First-principles data

- Ba5 Ga5 Pb1 (space group P-6m2), r²SCAN geometry: LAK areal ballistic conductance for transport normal to the (0001) plane 0.157 ×10¹⁵ S/m², areal ballistic conductance for transport normal to the (10-10) plane 0.194 ×10¹⁵ S/m², areal ballistic conductance for transport normal to the (11-20) plane 0.206 ×10¹⁵ S/m², areal ballistic conductance for transport normal to the (10-11) plane 0.204 ×10¹⁵ S/m²
- LuOs2 (space group P63/mmc): TASK (remark: not checked against measurements) areal ballistic conductance for transport normal to the (0001) plane 0.927 ×10¹⁵ S/m², areal ballistic conductance for transport normal to the (10-10) plane 0.496 ×10¹⁵ S/m², areal ballistic conductance for transport normal to the (11-20) plane 0.506 ×10¹⁵ S/m², areal ballistic conductance for transport normal to the (10-11) plane 0.668 ×10¹⁵ S/m², average Sharvin conductance per unit area over all plane orientations 0.697 ×10¹⁵ S/m²
- C1 Ru3 Zr1 (space group Pm-3m), r²SCAN geometry: HSE06 areal ballistic conductance for transport normal to the (001) plane 0.401 ×10¹⁵ S/m², areal ballistic conductance for transport normal to the (110) plane 0.373 ×10¹⁵ S/m², areal ballistic conductance for transport normal to the (111) plane 0.381 ×10¹⁵ S/m²
- As1 La1 Pd1 (space group P63/mmc), r²SCAN geometry: r2SCAN areal ballistic conductance for transport normal to the (0001) plane 0.0245 ×10¹⁵ S/m², areal ballistic conductance for transport normal to the (10-10) plane 0.0622 ×10¹⁵ S/m², areal ballistic conductance for transport normal to the (11-20) plane 0.0618 ×10¹⁵ S/m², areal ballistic conductance for transport normal to the (10-11) plane 0.0577 ×10¹⁵ S/m²
- LuAl (space group Pbcm), r2SCAN structure, axes c < a < b: r2SCAN+SOC areal ballistic conductance for transport normal to the (001) plane 0.391 ×10¹⁵ S/m², areal ballistic conductance for transport normal to the (100) plane 0.255 ×10¹⁵ S/m², areal ballistic conductance for transport normal to the (010) plane 0.262 ×10¹⁵ S/m², areal ballistic conductance for transport normal to the (110) plane 0.270 ×10¹⁵ S/m², areal ballistic conductance for transport normal to the (101) plane 0.338 ×10¹⁵ S/m², areal ballistic conductance for transport normal to the (011) plane 0.366 ×10¹⁵ S/m²
- molybdenum (Mo): r2SCAN (VASP) (remark: not checked against measurements) areal ballistic conductance for transport normal to the (001) plane 1.22 ×10¹⁵ S/m², areal ballistic conductance for transport normal to the (110) plane 1.14 ×10¹⁵ S/m², areal ballistic conductance for transport normal to the (111) plane 1.19 ×10¹⁵ S/m², average Sharvin conductance per unit area over all plane orientations 1.19 ×10¹⁵ S/m²
- dinickel boride (Ni2B) (space group I4/mcm): HSE06 (remark: not checked against measurements; this method has a lower state, which isn't used) areal ballistic conductance for transport normal to the (001) plane 1.07 ×10¹⁵ S/m², areal ballistic conductance for transport normal to the (100) plane 0.835 ×10¹⁵ S/m², areal ballistic conductance for transport normal to the (110) plane 0.896 ×10¹⁵ S/m², areal ballistic conductance for transport normal to the (101) plane 1.03 ×10¹⁵ S/m², areal ballistic conductance for transport normal to the (111) plane 1.02 ×10¹⁵ S/m², average Sharvin conductance per unit area over all plane orientations 0.969 ×10¹⁵ S/m²
- C4 Os1 Sc3 (space group Immm), r2SCAN-relaxed structure, a < b < c: LAK areal ballistic conductance for transport normal to the (001) plane 0.155 ×10¹⁵ S/m², areal ballistic conductance for transport normal to the (100) plane 0.293 ×10¹⁵ S/m², areal ballistic conductance for transport normal to the (010) plane 0.651 ×10¹⁵ S/m², areal ballistic conductance for transport normal to the (110) plane 0.454 ×10¹⁵ S/m², areal ballistic conductance for transport normal to the (101) plane 0.287 ×10¹⁵ S/m², areal ballistic conductance for transport normal to the (011) plane 0.616 ×10¹⁵ S/m²
- In1 La2 Rh2 (space group P4/mbm), r²SCAN geometry: r2SCAN+SOC areal ballistic conductance for transport normal to the (001) plane 0.374 ×10¹⁵ S/m², areal ballistic conductance for transport normal to the (100) plane 0.238 ×10¹⁵ S/m², areal ballistic conductance for transport normal to the (110) plane 0.238 ×10¹⁵ S/m², areal ballistic conductance for transport normal to the (101) plane 0.360 ×10¹⁵ S/m², areal ballistic conductance for transport normal to the (111) plane 0.345 ×10¹⁵ S/m²
- Y3 Zn11 (space group Immm), r2SCAN-relaxed structure, a < b < c: r2SCAN+SOC areal ballistic conductance for transport normal to the (001) plane 0.410 ×10¹⁵ S/m², areal ballistic conductance for transport normal to the (100) plane 0.569 ×10¹⁵ S/m², areal ballistic conductance for transport normal to the (010) plane 0.385 ×10¹⁵ S/m², areal ballistic conductance for transport normal to the (110) plane 0.546 ×10¹⁵ S/m², areal ballistic conductance for transport normal to the (101) plane 0.559 ×10¹⁵ S/m², areal ballistic conductance for transport normal to the (011) plane 0.409 ×10¹⁵ S/m²
- Sr3Sn5 (space group Cmcm), r2SCAN structure, axes b < a < c: r2SCAN+SOC areal ballistic conductance for transport normal to the (001) plane 0.241 ×10¹⁵ S/m², areal ballistic conductance for transport normal to the (100) plane 0.168 ×10¹⁵ S/m², areal ballistic conductance for transport normal to the (010) plane 0.234 ×10¹⁵ S/m², areal ballistic conductance for transport normal to the (110) plane 0.229 ×10¹⁵ S/m², areal ballistic conductance for transport normal to the (101) plane 0.200 ×10¹⁵ S/m², areal ballistic conductance for transport normal to the (011) plane 0.244 ×10¹⁵ S/m²
- O1 Ti2 Zr1 (space group Cmmm), r2SCAN-optimized geometry with lattice parameters c < a < b: PBEsol areal ballistic conductance for transport normal to the (111) plane 0.507 ×10¹⁵ S/m²
- titanium mononitride (TiN), r²SCAN geometry: PBEsol areal ballistic conductance for transport normal to the (001) plane 1.12 ×10¹⁵ S/m², areal ballistic conductance for transport normal to the (110) plane 1.26 ×10¹⁵ S/m², areal ballistic conductance for transport normal to the (111) plane 1.32 ×10¹⁵ S/m²
- In3 Mg1 (space group Pm-3m), r²SCAN geometry: LAK areal ballistic conductance for transport normal to the (001) plane 0.791 ×10¹⁵ S/m², areal ballistic conductance for transport normal to the (110) plane 0.801 ×10¹⁵ S/m², areal ballistic conductance for transport normal to the (111) plane 0.779 ×10¹⁵ S/m²
- B3 Co1 Mo3 (space group Cmcm), r2SCAN-relaxed structure, a < b < c: r2SCAN areal ballistic conductance for transport normal to the (001) plane 0.528 ×10¹⁵ S/m², areal ballistic conductance for transport normal to the (100) plane 0.503 ×10¹⁵ S/m², areal ballistic conductance for transport normal to the (010) plane 0.376 ×10¹⁵ S/m², areal ballistic conductance for transport normal to the (110) plane 0.495 ×10¹⁵ S/m², areal ballistic conductance for transport normal to the (101) plane 0.507 ×10¹⁵ S/m², areal ballistic conductance for transport normal to the (011) plane 0.456 ×10¹⁵ S/m²
- In1 Lu1 Rh1 (space group Pnma), r2SCAN-relaxed structure, b < a < c: HSE06 areal ballistic conductance for transport normal to the (111) plane 0.504 ×10¹⁵ S/m²